Calculated properties

reaction Ni(Cp)* → Ni* + (Cp)* on Ni(111) by RPBE//rev-vdW-DF2 -> ETS − EIS, with the adsorbed reactant as initial state 1.14 eV
elementary step COOH* + * → CO* + OH* on Ru(101̄5) by rev-vdW-DF2 (remark: this method missed its lab check) -> ETS − EIS, with the adsorbed reactant as initial state 0.39 eV
bond scission in adsorbed SiCl₂ yielding SiCl* + Cl* on the Ni/Si termination of NiSi(010) (Miller indices for b < a < c) by RPBE//rev-vdW-DF2 (remark: the surface itself rearranges) -> ETS − EIS, with the adsorbed reactant as initial state 0.43 eV, TS energy vs. gas-phase reactant -1.48 eV
splitting of chemisorbed SiF₂I into adsorbed SiF₂ and an iodine adatom on Si-terminated NbSi₂(101̄2) by rev-vdW-DF2 (remark: this method missed its lab check) -> ETS − EIS, with the adsorbed reactant as initial state 0.13 eV
reaction acac* → CH3C(O)CHC(CH2)O* + H* on Si-terminated CoSi2(111), acac: acetylacetonate by r2SCAN+rVV10//rev-vdW-DF2 (remark: the same calculation in rev-vdW-DF2 missed its lab check) -> ETS − EIS, with the adsorbed reactant as initial state 0.61 eV
AlI₃* → AlI₂* + I* on Al/Ir-terminated IrAl(110) by rev-vdW-DF2 (remark: this method missed its lab check; it probably has a faster way to split) -> ETS − EIS, with the adsorbed reactant as initial state 0.03 eV, TS energy vs. gas-phase reactant -3.23 eV
decomposition of H₂O* into OH* and H* over the Mo/Si-terminated (110) facet of MoSi₂ in its tetragonal phase by RPBE//rev-vdW-DF2 -> ETS − EIS, with the adsorbed reactant as initial state 1.04 eV, TS energy vs. gas-phase reactant 0.74 eV
reaction MoCp(CO)2(NO)* → Mo(CO)2(NO)* + (Cp)* on Mo(110) precovered with 11.4 H per nm², 1.75 nm² cell by RPBE//rev-vdW-DF2 (remark: an adsorbed state may be short-lived; DFT didn't follow the whole path) -> ETS − EIS, with the adsorbed reactant as initial state 4.46 eV